First-principles data

Compound, Case, Method, Remark, Molecular adsorption energy (negative if bound) [eV]
a-HfO₂ with a surface OH coverage of 6.7 per nm², "Hf(NO3)4 adsorbed, 1.19 nm² supercell", rev-vdW-DF2//r2SCAN+rVV10, "not checked against measurements; a lower, reacted state exists; one patch of a glass that a learned potential made", -2.03